First-principles data

According to r²SCAN, SnCu2Pd2 [C2/m, No. 12] (+3% equibiaxial strain in (001), other strain components zero) has an optical reflectance for 589 nm light of 56.35 %, a 589 nm refractive index of 1.680, a k at 589 nm of 2.866, a 193 nm refractive index of 1.439 and a k at 193 nm of 1.784.
At the rev-vdW-DF2 level, Sn2MoS2Se4 [P3m1, No. 156] (at 6 GPa) shows an optical reflectance for 589 nm light of 44.05 %, a 589 nm refractive index of 4.290, a k at 589 nm of 1.640, a 193 nm refractive index of 1.540 and a k at 193 nm of 2.377.
At the PBEsol level, CeAu2Si2 [I4/mmm] shows an optical reflectance for 589 nm light of 52.60 %, a 589 nm refractive index of 3.052, a k at 589 nm of 3.055, a 193 nm refractive index of 1.515 and a k at 193 nm of 2.191.
According to TASK, Cu3Pt [Pmm2, No. 25] (uniaxial strain ∥ [010]: -1%) has an optical reflectance for 589 nm light of 61.62 %, a 589 nm refractive index of 2.509, a k at 589 nm of 3.720, a 193 nm refractive index of 1.402 and a k at 193 nm of 1.706.
According to r²SCAN, Cu5AuP [P4/mmm, No. 123] has an optical reflectance for 589 nm light of 63.71 %, a 589 nm refractive index of 1.939, a k at 589 nm of 3.568 and a k at 193 nm of 1.636.
At the PBEsol level, RePd6Au2 [C2/m] shows an optical reflectance for 589 nm light of 69.40 %, a 589 nm refractive index of 2.828, a k at 589 nm of 4.724, a 193 nm refractive index of 1.136 and a k at 193 nm of 1.658.
At the HSE06+BSE level, CaZrPb2O6 [F-43m] (on the lattice of CaTiPb2O6) shows an optical reflectance for 589 nm light of 16.35 % and a 589 nm refractive index of 2.358.
According to optPBE-vdW, Zn4CsN2As [P4/mmm, No. 123] has an optical reflectance for 589 nm light of 35.25 %, a 589 nm refractive index of 3.647, a k at 589 nm of 0.968, a 193 nm refractive index of 1.333 and a k at 193 nm of 1.561.
At the LDA level, TaP [I41md, No. 109] shows an optical reflectance for 589 nm light of 46.98 %, a 589 nm refractive index of 4.108, a k at 589 nm of 2.213, a 193 nm refractive index of 2.464 and a k at 193 nm of 2.593.
According to PBEsol, inverse perovskite Sr3GeO [Pnma, No. 62] (at 4 GPa) has an optical reflectance for 589 nm light of 43.40 %, a 589 nm refractive index of 3.692, a k at 589 nm of 2.019, a 193 nm refractive index of 1.220 and a k at 193 nm of 1.245.
According to PBEsol, wolframite-type WFeO4 (remark: doubtful: two programs disagree under PBEsol) has an optical reflectance for 589 nm light of 29.82 %, a 589 nm refractive index of 3.199, a k at 589 nm of 0.775 and a k at 193 nm of 1.394. As measured, WFeO4 (P2/c) has a refractive index of 2.305 (ferberite, single listed value for biaxial crystal).
At the r²SCAN level, Al12NbTi3 [Im-3m, No. 229] shows an optical reflectance for 589 nm light of 46.48 %, a 589 nm refractive index of 3.059, a k at 589 nm of 2.527, a 193 nm refractive index of 1.399 and a k at 193 nm of 3.265.
According to G0W0+BSE, PbN3I [P21/m, No. 11] has an optical reflectance for 589 nm light of 21.31 % and a 589 nm refractive index of 2.715.
According to r2SCAN+rVV10, Ni3W [P63/mmc, No. 194] has an optical reflectance for 589 nm light of 64.64 %, a 589 nm refractive index of 5.170, a k at 589 nm of 4.517, a 193 nm refractive index of 1.117 and a k at 193 nm of 2.265.
At the rSCAN level, V5Cr3 [P4/mmm] shows an optical reflectance for 589 nm light of 58.18 %, a 589 nm refractive index of 3.987, a k at 589 nm of 3.642, a 193 nm refractive index of 0.583 and a k at 193 nm of 2.385.
At the r2SCAN+rVV10 level, PtV [Pm-3m, No. 221] shows an optical reflectance for 589 nm light of 65.78 %, a k at 589 nm of 3.470, a 193 nm refractive index of 1.414 and a k at 193 nm of 2.285.